Relaxed structures from a DFT study of a Si dangling bond (backed by three Si) near the interface of HfSiO4 on Si(001)

They can include metastable forms and reference structures, such as a clean host or a free molecule. Learned potentials proposed many of the starting structures, and made any amorphous part.

A reaction's end (H6Hf19O88Si123), relaxed in HSE06:
236
Lattice="10.8885 0 0 0 10.8885 0 -1.2979 0.0441 32.6726" pbc="T T T"
O 1.21 3.945 0.106
O 3.59 6.831 0.099
O 9.251 1.434 0.168
Si 4.819 5.786 0.448
Si 0.254 5.228 0.483
Si 5.6 10.285 0.483
Si 8.11 2.509 0.638
Si 10.352 0.354 0.713
Si 2.542 7.936 0.739
Si 7.402 8.718 0.67
Si 2.285 2.895 0.781
Si 9.33 4.19 1.746
Si 6.476 1.268 1.784
Si 6.442 6.902 1.803
Si 3.844 4.172 1.927
Si 3.824 9.546 1.875
Si 9.181 9.597 1.917
Si 1.037 1.426 2.068
Si 1.096 6.744 2.077
Si 7.886 5.51 3.091
Si 5.19 2.71 3.17
Si 10.55 8.189 3.24
Si 2.458 0.011 3.252
Si 7.845 0.053 3.301
Si 10.571 2.858 3.306
Si 5.113 8.169 3.292
Si 2.499 5.447 3.401
Si 6.563 4.11 4.508
Si 3.804 1.402 4.587
Si 9.217 1.444 4.621
Si 9.184 6.83 4.576
Si 1.072 9.539 4.586
Si 6.492 9.549 4.63
Si 1.074 4.115 4.695
Si 3.816 6.845 4.71
Si 10.605 0.047 5.928
Si 5.213 5.446 5.949
Si 5.139 0.04 5.968
Si 2.439 2.724 5.989
Si 7.872 2.791 5.965
Si 10.57 5.503 5.967
Si 2.417 8.213 5.998
Si 7.856 8.183 5.97
Si 1.069 1.369 7.342
Si 6.512 1.409 7.305
Si 3.818 4.108 7.302
Si 9.235 4.131 7.342
Si 1.047 6.85 7.326
Si 3.783 9.576 7.349
Si 9.244 9.565 7.285
Si 6.524 6.815 7.352
Si 7.877 0.03 8.639
Si 2.437 5.478 8.638
Si 2.425 0.03 8.72
Si -0.291 2.752 8.685
Si 5.165 2.761 8.669
Si 7.885 5.472 8.723
Si -0.3 8.217 8.668
Si 5.146 8.191 8.691
Si 3.818 1.413 10.03
Si 9.209 1.382 10.022
Si 1.101 4.123 10.016
Si 3.765 6.827 10.038
Si 9.248 6.864 10.045
Si 6.537 9.561 10.028
Si 6.504 4.104 10.064
Si 1.057 9.538 10.057
Si -0.325 0.017 11.371
Si 5.179 0.047 11.373
Si 7.843 2.709 11.412
Si 2.488 2.792 11.379
Si -0.257 5.497 11.36
Si 5.134 5.482 11.399
Si 2.414 8.176 11.424
Si 7.881 8.201 11.414
Si 1.098 1.389 12.62
Si 9.242 4.126 12.648
Si 3.828 9.567 12.705
Si 6.48 1.363 12.836
Si 3.825 4.132 12.818
Si 1.064 6.811 12.812
Si 6.489 6.841 12.754
Si 9.224 9.568 12.791
Si -0.237 2.767 13.914
Si 2.44 0.051 13.988
Si 7.848 5.409 14.026
Si -0.327 8.18 14.146
Si 5.165 8.256 14.125
Si 5.149 2.755 14.227
Si 2.464 5.484 14.191
Si 7.837 10.87 14.197
Si 9.305 1.457 15.273
Si 1.05 4.045 15.402
Si 9.081 6.83 15.412
Si 1.149 9.568 15.374
Si 3.665 1.39 15.49
Si 3.855 6.884 15.529
Si 6.603 4.082 15.558
Si 6.514 9.498 15.673
Si -0.136 0.197 16.567
Si -0.505 5.311 16.561
Si 5.623 5.886 16.688
Si 8.355 2.973 16.78
Si 2.733 8.537 16.803
Si 4.889 10.796 16.812
Si 2.002 2.445 16.865
Si 7.321 7.549 16.873
O 9.357 4.21 17.217
O 0.895 1.269 17.32
O 3.837 9.651 17.506
H 9.983 10.342 17.593
O 0.304 6.188 17.657
O 5.346 0.816 18.103
O 8.208 2.061 18.093
H 5.24 5.525 18.075
O 2.069 8.214 18.262
O 2.35 2.97 18.352
O 7.635 7.538 18.483
Hf 0.583 7.17 19.292
O 3.15 0.65 19.618
Si 4.78 1.004 19.601
O -0.326 0.452 19.825
O 9.914 8.563 19.762
Hf 3.193 9.422 19.881
Hf 8.829 1.729 19.95
Hf 1.52 2.109 19.983
O 9.812 5.888 20.004
O -0.12 3.262 20.149
O 4.148 7.738 20.06
O 5.084 2.453 20.218
O 4.338 5.056 20.248
O 7.497 0.398 20.3
O 1.95 6.258 20.3
O 1.267 9.223 20.319
O 8.326 3.644 20.447
Hf 8.241 7.294 20.352
Si -0.232 9.846 20.493
O 5.196 10.544 20.468
Si 9.714 4.394 20.718
Si 3.515 6.382 20.716
Si 4.245 3.628 21.001
O 2.706 3.182 21.084
O 7.587 8.989 21.26
Si 6.617 10.366 21.435
O 7.053 6.232 21.655
O 1.382 0.954 21.881
O 3.165 9.766 22.046
O 9.325 1.656 22.103
O -0.621 9.906 22.052
O 9.959 4.739 22.29
O 3.617 6.601 22.292
O 9.288 7.364 22.339
O 4.905 3.881 22.493
O 5.733 9.246 22.602
Si 2.658 0.297 22.708
O 6.914 0.563 22.652
O 3.818 1.357 22.925
Si 8.017 1.663 23.12
Si 9.657 6.042 23.212
Hf 7.342 8.003 23.183
Hf -0.189 0.391 23.305
Hf 6.558 5.038 23.321
Hf 4.13 8.198 23.33
O 7.335 3.103 23.365
O 5.734 6.962 23.885
O 8.25 5.901 24.046
O 2.085 7.987 24.029
O 1.839 10.895 24.088
Hf 4.566 2.685 24.195
O 0.04 6.191 24.171
O 8.904 0.988 24.346
O 7.85 9.122 24.658
Si 1.335 6.817 24.882
O -0.24 10.022 24.945
O 5.664 1.31 25.017
O 5.622 4.382 25.159
O 2.425 5.661 25.22
O 3.958 9.205 25.184
O 3.01 3.121 25.327
Hf 1.734 9.432 25.718
Hf 8.857 10.309 25.793
Si 2.524 4.387 26.211
O 0.952 7.681 26.193
Si 5.904 1.096 26.576
Si 4.509 9.276 26.711
O 7.434 0.661 26.912
O 1.073 4.261 26.941
O -1.067 1.159 26.959
O 5.633 8.174 27.085
O 5.042 10.742 27.082
Hf 5.708 4.423 27.205
O 1.197 10.641 27.198
O 5.636 2.497 27.297
O 3.589 4.609 27.445
O 8.975 9.167 27.41
O 3.147 9.111 27.546
O 7.627 4.716 27.722
Si 0.202 0.767 27.823
O 1.119 2.003 28.411
Si 5.786 7.648 28.635
Hf 8.401 1.077 28.671
O 5.18 6.139 28.65
Hf 0.595 4.084 28.782
O 9.565 3.19 28.861
Si 8.47 8.879 28.906
Si 8.647 4.577 28.965
O 7.371 7.677 29.001
O 3.518 0.833 29.093
O -0.926 5.587 29.067
O -0.593 0.285 29.184
O 7.844 10.253 29.471
Si 2.291 1.685 29.597
O 5.249 3.804 29.553
O 1.61 5.706 29.649
O 4.895 8.553 29.609
Hf 3.675 5.033 29.712
Hf 3.345 9.772 29.702
O 7.16 2.048 29.772
O -1.093 8.491 29.826
O 2.397 3.3 29.894
O 1.606 8.782 29.95
O 7.731 4.508 30.305
Si 6.547 3.371 30.421
Hf 0.168 7.004 30.415
O 1.551 0.674 30.632
Hf 0.177 10.095 30.756
O 3.949 5.385 31.603
O 3.837 10.271 31.6
O -0.949 6.086 31.742
H 7.185 5.965 31.883
O 6.127 3.172 31.958
H 6.509 8.437 31.953
O 0.395 8.416 32.069
O -1.046 10.781 32.077
H 1.688 2.236 32.361
H 6.703 6.148 32.421
